First-principles data

At the r²SCAN level, the (111) surface of C15 YIr2 (space group Fd-3m) (ending in Y over 3 Ir) shows a work function φ of 2.09 eV.